| Compound | Case | Theory | Shortest bond length between an Hf atom of the adsorbate and an Ru atom of the surface [Å] |
|---|---|---|---|
| Hf(OtBu)4 adsorbed on bare Ru(0001) | coverage 0.63 per nm², intact | vdW-DF2 | 3.11 |